DFT results

beta-silicon carbide (+1% equibiaxial strain in (111)) was studied in DFT (r2SCAN), where its energy relative to the unstrained cell equals 3.835 meV/atom and its mean in-plane stress, positive in tension equals 5.938 GPa.
Within MVS, tin cadmium telluride (Sn₄CdTe₅) (I4, No. 79) (in the unit cell of Sn₄GeTe₅) is found to have a density of states within about 0.2 eV of the Fermi level of 0.082 states/eV per atom.